crystal & symmetry & system & functional & remark & result \\
\hline
amorphous indium gallium zinc oxide with an atomic ratio of In:Ga:Zn = 1:2:1 & - & Ga atom (neighbours O at 1.82, 1.85, 1.86 and 1.86 Å; nearest metal Zn at 2.81 Å; 2.31 Å from the defect) at interstitial H (charge 0; as H on metal; nearest metals Zn at 1.7 Å, Ga at 2.3 Å, Ga at 2.6 Å, Ga at 2.9 Å and Ga at 3.0 Å) & HSE06 on r2SCAN geometries & a learned potential made the glass; this method's Ga and In couplings were 30 to 70% too small in two measured radicals; the isotropic part lacks core polarization; this form is never the stable one in HSE06 & A_iso(⁶⁹Ga) -60.5 MHz; ⁶⁹Ga principal HFCC (smallest in magnitude) -59.0 MHz; gallium-69 principal hyperfine parameter A of intermediate magnitude -60.9 MHz; largest-magnitude principal value of the ⁶⁹Ga hyperfine tensor -61.6 MHz \\
GaMe3 adsorbed on bare α-Al2O3(0001) & - & coverage 0.73 per nm², intact & RPA@PBEsol//r2SCAN+rVV10 & not checked against measurements; at best metastable, as a reacted form is lower in r2SCAN+rVV10 & Ead (negative values indicate attraction to the surface) -1.38 eV \\
vitreous Al2SiO5 & - & reaction Si-O + NH3 → Si-NH2 + H-O of one molecule with one Si-O bond, mean over 3 typical bonds & r2SCAN+rVV10 & barely checked against measurements; a learned potential made the glass; probably about 0.2 eV too low, to judge by coupled cluster on molecules; the search is unsure in glasses with a metal; at some sites the attacked bond doesn't fully break; includes the molecule's move from another atom, where it may react more easily; at some sites a higher saddle may lie on the way & ETS − E(lowest state of the molecule beside the bond) 2.53 eV \\
rhombohedral bismuth telluride & R-3m & Cl interstitial & r2SCAN+rVV10 & - & net atomic charge of Cl from Bader analysis, defect charge state +1 -0.64 e; net atomic charge of Cl from Bader analysis, defect charge state -1 -0.71 e \\
S impurity at the Σ9 (114)[1-10] symmetric tilt grain boundary in body-centered cubic Mo & - & one solute atom per 0.84 nm² & r²SCAN & only its sign was checked against measurements & free-surface minus interface segregation energy per solute atom (Rice-Wang, negative = embrittling), with the most stable site on either fracture surface -2.14 eV; areal change in separation energy caused by the solute, for the most favorable site on either fracture surface -0.41 J/m^2 \\
dissociation of Al(N(CH3)2)3Cl* into Al(N(CH3)2)3* and Cl* on Al/Rh-terminated RhAl(110) & - & - & RPBE//rev-vdW-DF2 & this method puts whole depositions too far uphill & reaction energy for separately adsorbed reactants and products -0.63 eV \\
initially bare amorphous InGaZnO4, after replacing 1.7 O per nm² by 2 F each & - & 1.16 nm² cell & r2SCAN+rVV10 & one patch of a glass that a learned potential made & shift of the vacuum level from the unmodified surface, relative to the potential deep in the slab 0.17 eV \\
disordered RuO2 layer on Ru(0001), with 3.8 OH per nm² (a model of ruthenium's native oxide) & - & bis(dimethylamino)dimethylsilane adsorbed, 1.57 nm² cell & transition-state theory on optB88-vdW//r2SCAN+rVV10 & not checked against measurements; includes a change of the surface's moments; includes a rearrangement of the surface; its electronic state is in doubt; one patch of a glass that a learned potential made & Arrhenius Ea for molecular desorption at 250 °C 1.42 eV; log10(k_des/s⁻¹) for molecular desorption at 150 °C 3.3; log10(k_des/s⁻¹) for molecular desorption at 250 °C 6.5; log10(k_des/s⁻¹) for molecular desorption at 350 °C 8.7; log10(k_des/s⁻¹) for molecular desorption at 450 °C 10.2 \\
SiH3SiH2* on Ru(0001) & - & - & r2SCAN+rVV10//rev-vdW-DF2 & the same calculation in rev-vdW-DF2 missed its lab check; an adsorbate has partly split; some starts fell apart, so it may be short-lived & ΔEf [SiH4(g)/H2(g) reference] -5.20 eV \\
gas-phase abstraction reaction of Si(CH3)4 with OH to give Si(CH2)(CH3)3 and H2O & - & - & ωB97X-D3(BJ) & - & length of the first reactant's carbon–hydrogen bond undergoing reaction 1.10 Å; BO_Mayer(C–H) of the reacting bond in reactant 1 0.93; C Hirshfeld charge (reaction site, first reactant) -0.24 e \\
amorphous indium gallium zinc oxide with an atomic ratio of In:Ga:Zn = 2:1:1 & - & In atom (bonded to 5 O; 3.15 Å from the defect) at interstitial H (charge -1; as H on metal; nearest metals Ga at 1.5 Å, In at 2.3 Å, In at 2.9 Å, In at 3.1 Å and In at 3.3 Å) & r²SCAN & such values missed their lab check, which had only other elements; a learned potential made the glass; usually not the lowest form at this charge; includes a lasting rearrangement of the glass & ¹¹⁵In NQCC (C_Q) -361 MHz; electric-field-gradient (EFG) asymmetry η 0.74 \\
180° domain wall on (10-10) in R3c LiNbO3 & - & the X wall & PBEsol & - & width 2ξ of the hyperbolic-tangent domain wall profile 2.1 Å \\
amorphous indium gallium zinc oxide with an atomic ratio of In:Ga:Zn = 3:1:2 & - & In atom (bonded to 5 O at 2.09 to 2.24 Å), defect-free, quenched sample 2 & r2SCAN with semicore states & such values missed their lab check, which had only other elements; a learned potential made the glass & ¹¹⁵In NQCC (C_Q) 217 MHz \\
GaN in the flat-layer P6_3/mmc-type hexagonal structure (planarity imposed), 8.33% of cation sites occupied by Y & - & clamped to the wurtzite phase's (0001) plane at +3% biaxial strain, one quasi-random Ga44Y4N48 cell & r²SCAN & not checked against measurements & lattice parameter a 3.336 Å; unit-cell parameter c 4.829 Å \\
MgCl2 (10-14) surface & - & ligand transfer Cl* + HCOOH → HCOO* + HCl, which hands HCOO to a top Mg atom (originally bonded to 5 Cl), 1.56 nm² cell & HSE06-D3(BJ)//r2SCAN+rVV10 & r2SCAN+rVV10 missed its lab check on barriers; a lower path may exist & reaction barrier with respect to the adsorbed reactant 0.83 eV; transition state energy with respect to the separated reactants -0.20 eV; barrier for the reverse step, starting from the adsorbed products 0.04 eV; overall barrier including desorption (largest rise from any state to a later one) 1.10 eV \\
first intermediate in the aqueous cleavage of the Ge-H bond of GeH(GeH3)F-H (a cluster model of germanium) by OH⁻ & - & 3 further explicit waters, etchant at 1 mol/L, associative path; at this point: adduct & ωB97M-V/SMD//B3LYP-D4 & - & WBI of the Ge–H bond to the leaving group 0.93; central Ge atomic charge (IAO) 0.71 e; IAO charge on the leaving H -0.11 e; Ge-O WBO (newly formed bond) 0.52 \\
Si(100)-(2×1), with one H on each dimer atom versus amorphous SiO2 with 4.1 OH per nm² & - & initial uptake of GeH4 with no inhibitor, precursor at 10 Pa & transition-state theory on r2SCAN+rVV10 (no better than guessing on published processes) & this method missed its lab check on sticking probabilities; first steps on ideal surfaces, not a film's selectivity; one patch of a glass that a learned potential made; the reference surface relaxed to a lower form; the slab has a lower form; this approach missed its lab check on selectivity & log10 relative uptake rate (H-terminated Si vs. SiO2, 400 °C) -4.2; log10 relative uptake rate (H-terminated Si vs. SiO2, 500 °C) -3.5; log10 relative uptake rate (H-terminated Si vs. SiO2, 600 °C) -3.0 \\
Si DB with Si_2O backbonding near the Al2O3/Si(001) interface & - & 0.6 Å into the Si from interface 1, the upper (001) face of Si against Al2O3, total charge +1, reaction: Si-H + H on an anion → bare Si + H2 & HSE06 & one path at one site in one model; the end is hardly a minimum; this method missed its lab check & reverse reaction barrier 0.02 eV; energy of the final state relative to the initial state 1.20 eV \\
gas-phase insertion pathway from RhCl(CO)2 + SiF2 to Rh(SiClF2)(CO)2 & - & - & ωB97X-D3(BJ) & - & ΔrS(298 K, 1 bar) -164.4 J/(mol K); ΔZPVE from reactants to products 6.5 kJ mol⁻¹ \\
non-crystalline In-Ga oxide of metal composition In:Ga = 1:2 & - & Ga atom (with a share of the trapped electrons; neighbours O at 1.84, 1.84 and 1.94 Å; nearest metal In at 2.70 Å; 3.44 Å from the defect) at interstitial H (charge -1; as a hydroxyl; nearest metals In at 2.6 Å, In at 2.8 Å, Ga at 2.9 Å, Ga at 3.0 Å and Ga at 3.4 Å) & LAK on r2SCAN geometries & such values missed their lab check; a learned potential made the glass; metals trap two of the electrons, and in HSE06 such forms are almost never as stable as charge +1 & C_Q(⁷¹Ga) 15.1 MHz; electric-field-gradient (EFG) asymmetry η 0.31 \\
SiC (silicon carbide) & P63mc & interstitial Cu at the triple Shockley stacking fault (5,3) on (0001), 4H polytype, Zhdanov numbers counted towards the Si face, charge +1, relative to its lowest site in the bulk on the polar fault's lower-energy side & r2SCAN (VASP) & not checked against measurements; uncertain by about 0.01 eV from the potential step across the fault & relative defect energy ΔE at a site with 4 silicon and 6 carbon neighbours, 4.8 Å from the fault mid-plane on the cation-face side 1.826 eV; relative defect energy ΔE at a site with 4 silicon and 6 carbon neighbours, 12.3 Å from the fault mid-plane on the cation-face side 1.862 eV; site energy at 12.8 Å from the fault center toward the anion face, next to 4 Si and 6 C 1.611 eV; relative defect energy ΔE at a site neighbouring 4 C, 12.9 Å from the fault mid-plane on the cation-face side 0.251 eV; defect site energy at a distance of 14.8 Å from the central plane of the fault in the anion-face direction (coordination: 3 C) 0.319 eV \\
amorphous TiO2 with 4.1 OH per nm² & - & reaction [C4H9S]* + MoO2Cl2 → Cl* + [C4H9S]MoO2Cl at a full inhibitor layer of butanethiol (bound by BuSH + OH* → C4H9S* + H2O; 2.7 per nm²), 1.46 nm² cell, gas at 10 Pa & transition-state theory on ωB97M-V//r2SCAN+rVV10 & not checked against measurements; no saddle was found; one patch of a glass that a learned potential made; the products lie above the transition state; with estimated vibrations & log10 of the reactive sticking coefficient at 400 °C -0.4 \\
baddeleyite-type hafnia & - & pair made of Zr on the Hf site and C on the O site, charge +4, at a 3-fold site of O, C1 symmetry & RPBE at r2SCAN's lattice & - & average C–O bond length over 2 bonds to the defect C 1.323 Å \\
the second transition state in the aqueous cleavage of the Ge-Ge bond of GeH2(GeH3)-GeH3 (a cluster model of germanium) by water (helped by ethylenediamine) & - & 3 further explicit waters, etchant at 1 mol/L, direct path with no adduct; at this point: H transfer & ωB97M-V/SMD//B3LYP-D4 & - & central Ge atomic charge (IAO) 0.66 e; IAO charge on the leaving Ge -0.04 e \\